formula	space group	case	theory	result
ClGa2P	P3m1	-	MS2	average DOS within approximately ±0.4 eV of the Fermi level 0.148 states/eV per atom
ordered W0.5Mo0.5Te2	-	2D form	PET-OMat-S+D3(BJ) (machine-learned potential)	lowest optical phonon frequency at Γ (imaginary shown as negative) 73.53 cm⁻¹
BiSb3Se2Te4	-	2D form, isotropic in-plane strain of +1%	PBE+D3(BJ)	valence band maximum below the vacuum level 5.11 eV
ordered W0.5Mo0.5O3	Pmm2	-4.5% biaxial strain parallel to (001)	HSE06@PBE	calculated minimum direct energy gap 2.632 eV